First-principles data

| formula | symmetry | case | functional | remark | result |
|---|---|---|---|---|---|
| 4H-SiC | P63mc | O on C's site next to Sc on Si's site, 4H polytype, charge 0, spin 1/2, on the hexagonal site of C and the quasi-cubic site of Si, about C1 symmetry, nucleus: Si with 3 C at 1.86 to 1.87 Å, with the most spin | DD-PBE0 on HSE06 geometries | - | net spin on the atom (in its Voronoi cell) 0.426 electrons |
| SiHCl2 adsorbed on Si-terminated CoSi2(111) precovered with 2.7 Me-amd per nm² | - | 1.49 nm² cell, Me-amd: N,N'-dimethylacetamidinate | rev-vdW-DF2 | this method missed its lab check on clean surfaces; the layer has a lower arrangement that the search missed; the clean surface's cell may differ in width | change in adsorption energy from the clean surface (positive if weaker) -0.07 eV |
| aqueous acid–base equilibrium [Sn(H2PO4)(OH)3(H2O)2] ⇌ H⁺ + [Sn(HPO4)(OH)3(H2O)2]⁻ | - | ligand, in any protonation state: phosphate | ωB97M-V/C-PCM//B3LYP-D4 with no outer waters and a literature proton hydration energy | the same calculation in ωB97M-V/SMD missed its lab check | pKa at 25 °C 0.0 |
| MoOCl3 + SiH2Cl2 → MoO(SiHCl2)Cl2 + HCl (silylation, gas phase) | - | - | transition-state theory with Eckart tunneling on CCSD(T)//ωB97X-D3(BJ) | not checked against measurements; its basis overbinds saddles with such heavy atoms, so the barrier is probably too low | log10 of the rate constant in cm³ molecule⁻¹ s⁻¹ (100 °C, high-pressure limit) -30.9; log10 of the rate constant in cm³ molecule⁻¹ s⁻¹ (200 °C, high-pressure limit) -27.6; log10 of the rate constant in cm³ molecule⁻¹ s⁻¹ (300 °C, high-pressure limit) -25.4; log10 of the rate constant in cm³ molecule⁻¹ s⁻¹ (400 °C, high-pressure limit) -23.8 |